Computed values

We ran PET-OMat-S+D3(BJ) (machine-learned potential) on monoclinic Al2Te3 (Cc) and found that its ΔEf is -0.4 eV atom⁻¹. Experimentally, Al2Te3 (phase not stated) has a formation enthalpy of -78 kcal/mol (298 K, combustion microbomb calorimetry).